According to DFT (r2SCAN), YZn3P3 [P63/mmc] has an energy separation between the two highest valence bands of 0.00 eV.

According to DFT (r2SCAN), PbInIO6 [P312] has an energy separation between the two highest valence bands of 0.91 eV.

According to r2SCAN+rVV10, the strontium yttrium aluminum selenide SrYAlSe4 [P21/m] has an energy separation between the two highest valence bands of 0.38 eV.

At the DFT (r2SCAN) level, the barium lanthanum bismuth oxide Ba2LaBiO6 [I4/m] shows an energy separation between the two highest valence bands of 0.07 eV.